Formula	Symmetry	Functional	Remark	Result
trigonal ZnCd$_{2}$SeTe$_{2}$	No. 156	DFT-PBEsol	-	shear modulus (Hill average) 15.16 GPa; Young's modulus (Hill average) 40.92 GPa; elastic constant C11 65.29 GPa; elastic constant C12 33.83 GPa; elastic constant C13 32.44 GPa; elastic constant C33 81.46 GPa
monoclinic ordered In$_{0.25}$Al$_{0.25}$Ga$_{0.5}$As$_{0.25}$Sb$_{0.75}$	No. 6	DFT-PBEsol	-	shear modulus (Hill average) 27.17 GPa; Young's modulus (Hill average) 69.44 GPa; highest zone-centre vibration of the computed cell 318.2 cm⁻¹; energy of mixing from InAl3AsSb3 and InGa3AsSb3 in the Pm structure 1.647 meV/atom; Poisson's ratio (Hill average) 0.278; Vickers hardness (empirical estimate) 4.103 GPa
cubic Ti$_{6}$Al$_{2}$O	No. 225	DFT (r2SCAN)	-	shear modulus (Hill average) 64.72 GPa; Young's modulus (Hill average) 168.6 GPa; elastic constant C11 181.4 GPa; elastic constant C12 122.8 GPa; elastic constant C44 109.2 GPa; Poisson's ratio (Hill average) 0.303
tetragonal Mg$_{6}$AlSn	No. 123	PET-OMat-S (machine-learned potential)	-	shear modulus (Hill average) 18.50 GPa; Young's modulus (Hill average) 48.30 GPa; elastic constant C11 60.94 GPa; elastic constant C12 30.39 GPa; elastic constant C13 32.54 GPa; elastic constant C33 59.51 GPa
trigonal SrPbF$_{6}$	No. 149	PET-MAD-S 1.6 (machine-learned potential)	-	shear modulus (Hill average) 14.25 GPa; Young's modulus (Hill average) 34.87 GPa; elastic constant C11 27.04 GPa; elastic constant C12 10.92 GPa; elastic constant C13 20.07 GPa; elastic constant C33 51.24 GPa
Mg2HgBN3	P63/mmc	PET-OMat-S (machine-learned potential)	doubtful: the cell is unstable against strain in DFT	shear modulus (Hill average) 23.38 GPa; Young's modulus (Hill average) 64.70 GPa; elastic constant C11 124.9 GPa; elastic constant C12 106.3 GPa; elastic constant C13 38.82 GPa; elastic constant C33 217.9 GPa
trigonal ordered MgBeS$_{0.5}$Se$_{1.5}$	No. 156	PET-OMAD-S (machine-learned potential)	-	shear modulus (Hill average) 21.25 GPa; Young's modulus (Hill average) 57.03 GPa; elastic constant C11 94.05 GPa; elastic constant C12 40.93 GPa; elastic constant C13 35.65 GPa; elastic constant C33 134.4 GPa
monoclinic Na$_{2}$PdO$_{3}$	No. 12	SevenNet-0 (machine-learned potential)	-	shear modulus (Hill average) 45.56 GPa; Young's modulus (Hill average) 116.3 GPa; Poisson's ratio (Hill average) 0.277; longitudinal speed of sound in a polycrystal 5.532 km/s; transverse speed of sound in a polycrystal 3.075 km/s; elastic Debye temperature 451.6 K
tetragonal B$_{7}$N$_{4}$P$_{3}$	No. 119	PET-OMat-S (machine-learned potential)	-	shear modulus (Hill average) 206.9 GPa; Young's modulus (Hill average) 481.7 GPa; elastic constant C11 506.9 GPa; elastic constant C12 56.06 GPa; elastic constant C13 134.7 GPa; elastic constant C33 488.6 GPa
orthorhombic In$_{3}$BSbAs$_{3}$	No. 38	DFT (LDA)	-	shear modulus (Hill average) 32.08 GPa; Young's modulus (Hill average) 82.68 GPa; Poisson's ratio (Hill average) 0.289; Vickers hardness (empirical estimate) 4.844 GPa; longitudinal speed of sound in a polycrystal 4.277 km/s; transverse speed of sound in a polycrystal 2.332 km/s
orthorhombic Fe$_{5}$Pt	No. 65	PET-OMat-S (machine-learned potential)	-	shear modulus (Hill average) 71.03 GPa; Young's modulus (Hill average) 184.9 GPa; Poisson's ratio (Hill average) 0.302; longitudinal speed of sound in a polycrystal 4.899 km/s; transverse speed of sound in a polycrystal 2.610 km/s; elastic Debye temperature 373.2 K
TiSnPtSe6	P3m1	HSE06+D3(BJ)	-	shear modulus (Hill average) 30.35 GPa; Young's modulus (Hill average) 75.39 GPa; elastic constant C11 147.0 GPa; elastic constant C12 41.17 GPa; elastic constant C13 24.20 GPa; elastic constant C33 44.55 GPa
Rh3As2	P-3m1	SevenNet-0 (machine-learned potential)	doubtful: the cell is unstable against strain in DFT	shear modulus (Hill average) 22.97 GPa; Young's modulus (Hill average) 66.02 GPa; elastic constant C11 226.6 GPa; elastic constant C12 192.3 GPa; elastic constant C13 145.9 GPa; elastic constant C33 187.2 GPa
monoclinic ordered LaGaTe$_{1.5}$Se$_{0.5}$	No. 6	PET-OMat-S (machine-learned potential)	-	shear modulus (Hill average) 30.28 GPa; Young's modulus (Hill average) 75.38 GPa; highest zone-centre vibration of the computed cell 183.0 cm⁻¹; energy of mixing from LaGaSe2 and LaGaTe2 in the Pmc21 structure 1.916 meV/atom; Poisson's ratio (Hill average) 0.245; longitudinal speed of sound in a polycrystal 3.743 km/s
TiIrRhPt	Pmmm	PET-OMAD-S (machine-learned potential)	-	shear modulus (Hill average) 158.5 GPa; Young's modulus (Hill average) 395.1 GPa; Poisson's ratio (Hill average) 0.246; longitudinal speed of sound in a polycrystal 5.451 km/s; transverse speed of sound in a polycrystal 3.163 km/s; elastic Debye temperature 432.6 K
cubic Hf$_{3}$SnH	No. 221	MACE-MPA-0 (machine-learned potential)	-	shear modulus (Hill average) 49.05 GPa; Young's modulus (Hill average) 132.4 GPa; elastic constant C11 180.8 GPa; elastic constant C12 129.3 GPa; elastic constant C44 75.36 GPa; Poisson's ratio (Hill average) 0.349